Computed values

Within DFT-HSE06, a C_O center in beta-gallium sesquioxide [C2/m] (on O bonded to 4 Ga at 2.01 Å on average, magnetization 1 μB per cell at charge -1 and 0 μB per cell at charge -2, not the lowest-energy form at charge -1) (remark: the host also self-traps holes; such values missed their lab check) is found to have a spectral width of the emission at T = 0 K (h⁺ capture, initial q = -2) of 0.51 eV.
Within DFT-HSE06, a C_i center in 4H-carborundum [P63mc] (spin state with total moment 2 μB for defect charge 0 and 1 μB for defect charge -1, metastable form of the defect at charge -1) (remark: the spin is unsure; such values missed their lab check) is found to have a spectral width of the emission at T = 0 K (h⁺ capture, initial q = -1) of 0.41 eV.
An As_O center in monoclinic hafnium(IV) oxide [P21/c] (on O bonded to 3 Hf at 2.08 Å on average, magnetization 0 μB per cell at charge +5 and 1 μB per cell at charge +4, not the lowest-energy form at charge +4) was studied in DD-r2SCAN (remark: it has rearranged away from the named sites; one charge is never the lowest (negative U); the host also self-traps holes; such values missed their lab check), where its spectral width of the emission at T = 0 K (h⁺ capture, initial q = +4) equals 0.48 eV.
A V_Si center in β-trisilicon tetranitride (spin magnetic moments of 1 and 0 μB in charge states -1 and -2, respectively) was studied in DD-r2SCAN (remark: such values missed their lab check), where its FWHM at 0 K of the luminescence from electron capture by a centre of charge -1 equals 0.67 eV and its spectral width of the emission at T = 0 K (h⁺ capture, initial q = -2) equals 0.55 eV.
Within DFT-HSE06, the Se_Si-Se_Si complex in elemental silicon-I (spin magnetic moments of 0 and 1 μB in charge states +2 and +1, respectively) (remark: such values missed their lab check) is found to have a FWHM at 0 K of the luminescence from electron capture by a centre of charge +2 of 0.05 eV and a spectral width of the emission at T = 0 K (h⁺ capture, initial q = +1) of 0.06 eV.
A Rh_Si center in zinc-blende Si0.5Ge0.5 (ordered compound, not a random alloy, M_tot(q = +1) = 0 μB, M_tot(q = 0) = 1 μB) was studied in DD-r2SCAN (remark: the same atoms are lower as another defect; such values missed their lab check), where its FWHM at 0 K of the luminescence from electron capture by a centre of charge +1 equals 0.09 eV and its spectral width of the emission at T = 0 K (h⁺ capture, initial q = 0) equals 0.10 eV.
Within DFT-r2SCAN, the F_N-V_Ga complex in alpha-gallium mononitride (spin magnetic moments of 1 and 0 μB in charge states 0 and -1, respectively) (remark: such values missed their lab check) is found to have a FWHM at 0 K of the luminescence from electron capture by a centre of charge 0 of 0.40 eV and a spectral width of the emission at T = 0 K (h⁺ capture, initial q = -1) of 0.30 eV.
Al on Zr's site in monoclinic ZrO2 [P21/c] (net spin 2 μB at charge +1 and 1 μB at charge 0) was studied in HISS (remark: the same atoms are lower as another defect; such values missed their lab check), where its FWHM at 0 K of the luminescence from electron capture by a centre of charge +1 equals 0.60 eV.
A Pd_Al center in sapphire (aluminum(III) oxide) (spin magnetic moments of 1 and 2 μB in charge states 0 and -1, respectively) was studied in DFT-r2SCAN (remark: such values missed their lab check), where its FWHM at 0 K of the luminescence from electron capture by a centre of charge 0 equals 0.76 eV.
Within DFT-r2SCAN, a V_O center in hafnon (hafnium(IV) silicate) (spin magnetic moments of 1 and 0 μB in charge states +1 and 0, respectively) (remark: one charge is never the lowest (negative U); such values missed their lab check) is found to have a FWHM at 0 K of the luminescence from electron capture by a centre of charge +1 of 0.57 eV and a spectral width of the emission at T = 0 K (h⁺ capture, initial q = 0) of 0.57 eV.
N on O's site in wurtzite ZnO [P63mc] (net spin 1 μB at charge 0 and 0 μB at charge -1) was studied in DFT-HSE06 (remark: this level is far from its measurements; such values missed their lab check), where its spectral width of the emission at T = 0 K (h⁺ capture, initial q = -1) equals 0.37 eV.
Within DFT-HSE06, a Sn_Si center in sinoite (disilicon dinitride oxide) (spin magnetic moments of 0 and 1 μB in charge states 0 and -1, respectively) (remark: one charge is never the lowest (negative U); such values missed their lab check) is found to have a spectral width of the emission at T = 0 K (h⁺ capture, initial q = -1) of 0.61 eV.